First-principles data

[r2SCAN] NiPdO2 [R-3m], (01-12) surface: surface energy = 0.94 J/m2